Calculated properties

Calculations on In on Hf's site next to interstitial Cu in monoclinic HfO2 (P21/c) (charge -1, spin 1/2, about C1 symmetry, nucleus: O with 4 Hf at 2.09 to 2.30 Å and 1 Cu at 2.27 Å, 2.27 Å from the atom with the most spin) with HSE (remark: this charge is never the stable one) yield a ¹⁷O hyperfine coupling (Axx + Ayy + Azz)/3 of -47.8 MHz, a ¹⁷O anisotropic hfi parameter (A∥ − a)/2 of -9.73 MHz, an electric quadrupole interaction constant eQV_zz/h of O-17 of 1.10 MHz, an asymmetry of the EFG tensor of 0.26, an integrated spin magnetization in the atom's Voronoi volume of 0.072 electrons and a spin-up minus spin-down s occupation in the atom's PAW sphere of 0.005 electrons.